{"formula": "amorphous InGaZnO4 surface carrying 6.9 × 10¹⁴ OH/cm²", "case": "band of the torsion of OH bonded to Ga (one mode per cell) at the reacting site before the step O-H* + SiH3(NiPr2) → O-SiH3* + HNiPr2, 1.2 nm² surface cell", "xc": "r2SCAN+rVV10", "remark": "not checked against measurements; one small patch, and a learned potential made the glass", "infrared intensity (per cell, field normal to the surface) [km/mol]": 22}
{"formula": "α-cristobalite SiO2(101) with 4.9 single silanols per nm²", "case": "band of the Hf-N stretch of N bonded to two C and Hf (mixed with the rock of CH3 bonded to N; symmetric N-C stretch of CH3 bonded to N; the higher in wavenumber of 2 such; one mode per cell) at the reacting site before the step O-Hf(C5H5)(NMe2)2* → O-HfH(C5H5)(NMe2)* + MeN=CH2 (earlier: HfCp(NMe2)3 binds at O-H and loses NMe2 as HNMe2), 1.6 nm² cell", "xc": "rev-vdW-DF2", "remark": "not checked against measurements", "infrared intensity (per cell, field normal to the surface) [km/mol]": 0.2}
{"formula": "hydroxyl-terminated monoclinic HfO2(-111) with 2.3 terminal and 2.3 bridged OH per nm²", "case": "band of the antisymmetric deformation of CH3 bonded to C (mixed with the scissor of CH2 bonded to two C; 2 modes per cell) at the reacting site after the step O-H* + Si(nPr)Cl3 → O-Si(nPr)Cl2* + HCl, 1.3 nm² surface cell", "xc": "rev-vdW-DF2", "remark": "not checked against measurements; the product may have lower forms", "infrared intensity (per cell, field normal to the surface) [km/mol]": 0.7}
{"formula": "bare W(110)", "case": "band of the rock of CH3 bonded to Si and W (the lower in wavenumber of 2 such; 3 modes per cell) at the reacting site after the step SiMe3(NMe2) → SiMe3* + NMe2*, 1.1 nm² cell", "xc": "DFT (PBEsol)", "remark": "not checked against measurements; the product may have lower forms", "infrared intensity (per cell, field normal to the surface) [km/mol]": 0.4}
{"formula": "hydroxyl-terminated α-Al2O3(0001) (15.3 μ-OH/nm²)", "case": "band of the Mo-F stretch of F bonded to Mo (the lower in wavenumber of 2 such; one mode per cell) at the reacting site after the step O-H* + MoF6 → O-MoF5* + HF, 1.4 nm² surface cell", "xc": "rev-vdW-DF2", "remark": "not checked against measurements; the product may have lower forms; less sure, as it couples to atoms that were held", "infrared intensity (per cell, field normal to the surface) [km/mol]": 15}
{"formula": "(0001) surface of β-Si3N4 bearing 6.0 NH2 and 6.0 NH per square nanometer", "case": "band of the Si-N stretch of NH2 bonded to Si (3 modes per cell) at the reacting site before the step N-H* + Hf(OMe)4 → N-Hf(OMe)3* + MeOH, 1.5 nm² surface cell", "xc": "DFT (PBEsol)", "remark": "not checked against measurements; rough, from few k-points", "infrared intensity (per cell, summed over both in-plane directions) [km/mol]": 240}
{"formula": "p(2×2) buckled-dimer reconstruction of clean Si(100)", "case": "band of the N-C stretch of CH3 bonded to N (mixed with the N-C stretch of CH2 bonded to C and N; rock of CH3 bonded to N; the higher in wavenumber of 2 such; one mode per cell) at the reacting site after the step Hf(NEtMe)4 → Hf(NEtMe)3* + NEtMe*, 1.2 nm² surface cell", "xc": "r2SCAN+rVV10", "remark": "not checked against measurements; the product may have lower forms", "infrared intensity (per cell, field normal to the surface) [km/mol]": 1.2}
{"formula": "clean Mo(110)", "case": "band of the C-H stretch of CH bonded to two C and Ru (5 modes per cell) at the reacting site after the step RuCp2 → Ru(C5H5)* + C5H5*, 1.1 nm² surface cell", "xc": "DFT (PBEsol)", "remark": "not checked against measurements; the product may have lower forms", "infrared intensity (per cell, field normal to the surface) [km/mol]": 1.4}
{"formula": "GaN(10-10) with NH2 and H coadsorbed one per site on all first-layer Ga and N atoms respectively", "case": "band of the antisymmetric N-H stretch of weakly hydrogen-bonded NH2 bonded to Ga and Hf (one mode per cell) at the reacting site after the step N-H* + HfCl4 → N-HfCl3* + HCl, 1.0 nm² surface cell", "xc": "rev-vdW-DF2", "remark": "not checked against measurements; the product may have lower forms", "infrared intensity (per cell, field normal to the surface) [km/mol]": 0.5}
{"formula": "clean Al(111)", "case": "band of the antisymmetric C-H stretch of CH3 bonded to N (4 modes per cell) at the reacting site before the step SiMe3* → SiMe2* + Me* (earlier: SiMe3(NMe2) dissociates at its bond to NMe2), 1.1 nm² surface cell", "xc": "r2SCAN+rVV10", "remark": "not checked against measurements", "infrared intensity (per cell, field normal to the surface) [km/mol]": 11}
{"formula": "clean Ir(111)", "case": "band of the Al-C stretch of CH3 bonded to Al (mixed with the rock of CH3 bonded to Al; one mode per cell) at the reacting site before the step Cl* + AlMe2* → AlMe2Cl (earlier: AlMe2Cl monomer dissociates at its bond to Cl), 1.0 nm² surface cell", "xc": "r2SCAN+rVV10", "remark": "not checked against measurements", "infrared intensity (per cell, field normal to the surface) [km/mol]": 19}
{"formula": "clean Au(111)", "case": "band of the antisymmetric C-H stretch of CH3 bonded to N (4 modes per cell) at the reacting site after the step SiMe3(NMe2) → SiMe3* + NMe2*, 1.2 nm² surface cell", "xc": "DFT (PBEsol)", "remark": "not checked against measurements; the real surface's full reconstruction is left out; the product may have lower forms", "infrared intensity (per cell, field normal to the surface) [km/mol]": 43}
{"formula": "otherwise clean Si0.25Ge0.75(001)-2×1", "case": "band of the bend of SiH bonded to two Ge and Si (mixed with the bend of SiH bonded to three Ge; the higher in wavenumber of 2 such; one mode per cell) at the reacting site before the step H* + H* → H2(g) (at neighbouring atoms of two dimers in one row (Si-H and Si-H)), 2.5 nm² surface cell", "xc": "DFT (PBEsol)", "remark": "not checked against measurements", "infrared intensity (per cell, field normal to the surface) [km/mol]": 0.0}
{"formula": "Ge(111), with one H on each top Ge atom", "case": "band of the symmetric Si-C stretch of CH3 bonded to Si (one mode per cell) at the reacting site after the step Ge-H* + SiMe3(NMe2) → Ge-SiMe3* + HNMe2, 1.2 nm² cell", "xc": "rev-vdW-DF2", "remark": "not checked against measurements; the product may have lower forms", "infrared intensity (per cell, field normal to the surface) [km/mol]": 6.1}
{"formula": "bare AlN(10-10)", "case": "band of the C-H stretch of CH3 bonded to N (the 4th highest in wavenumber of 6 such; 2 modes per cell) at the reacting site after the step Hf(NMe2)4 → Hf(NMe2)3* + NMe2*, 0.9 nm² cell", "xc": "DFT (PBEsol)", "remark": "not checked against measurements; the product may have lower forms", "infrared intensity (per cell, field normal to the surface) [km/mol]": 23}
{"formula": "clean Rh(111)", "case": "band of the up-and-down vibration of H bonded to three Rh (one mode per cell) at the reacting site before the step Br* + H* → HBr (earlier: HBr dissociates at a bond to H), 1.0 nm² surface cell", "xc": "DFT (PBEsol)", "remark": "not checked against measurements", "infrared intensity (per cell, field normal to the surface) [km/mol]": 0.1}
{"formula": "Ru(0001) with 0.25 ML of O in hcp hollows, (2×2)", "case": "band of the Ru-O stretch of O bonded to Mo and Ru (one mode per cell) at the reacting site after the step MoO2Cl2 → MoO2Cl* + Cl*, 1.0 nm² surface cell", "xc": "rev-vdW-DF2", "remark": "not checked against measurements; the product may have lower forms", "infrared intensity (per cell, field normal to the surface) [km/mol]": 0.7}
{"formula": "hydroxylated hexagonal La2O3(0001), with 10.0 OH per nm²", "case": "band of the bend of OH bonded to Hf and two La (the 2nd highest in wavenumber of 4 such; one mode per cell) at the reacting site after the step O-HfCl3* + H2O → O-HfCl2(OH)* + HCl (earlier: HfCl4 binds at O-H and loses Cl as HCl), 1.2 nm² cell", "xc": "rev-vdW-DF2", "remark": "not checked against measurements; one of several forms of this termination; the product may have lower forms", "infrared intensity (per cell, field normal to the surface) [km/mol]": 0.6}
{"formula": "H-passivated Si0.5Ge0.5(100)-2×1 surface with one H atom per dimer atom", "case": "band of the antisymmetric Hf-N stretch of N bonded to two C and Hf (mixed with the rock of CH3 bonded to N; symmetric N-C stretch of CH3 bonded to N; 2 modes per cell) at the reacting site after the step Si-H* + Hf(NMe2)4 → Si-Hf(NMe2)3* + HNMe2, 1.2 nm² surface cell", "xc": "r2SCAN+rVV10", "remark": "not checked against measurements; one random arrangement of the alloy; the product may have lower forms", "infrared intensity (per cell, field normal to the surface) [km/mol]": 0.1}